crystal & space group & theory & DOS within ~0.4 eV of E_F [states/eV per atom] \\
\hline
WGeSi & I4mm & LDA & 0.211 \\